Calculated properties

With r2SCAN+D3(BJ), we obtain for Cu4LiNaK2Se4 in C2/m a conduction-band effective mass of 0.13 m0.
Calculations on CdMg3STe3 in R3m with DFT-PBEsol yield a conduction-band effective mass of 0.17 m0.
Calculations on Pb3S2Se in P-3m1 with TASK (remark: doubtful) yield a conduction-band effective mass of 0.20 m0.
With r2SCAN+rVV10, we obtain for Sn3Se2I2 in C2/m a conduction-band effective mass of 0.31 m0.
With DFT-PBEsol, we obtain for Ga2BP3 in I-4m2 a conduction-band effective mass of 0.33 m0.
With DFT-PBEsol, we obtain for Al6GaSb7 in I-4m2 a conduction-band effective mass of 0.15 m0.
Calculations on PbSnGeTe3 in Cc with DFT-PBEsol yield a conduction-band effective mass of 0.16 m0.
Calculations on Zn3CdSSe2Te in Cm with DFT-r2SCAN yield a conduction-band effective mass of 0.13 m0.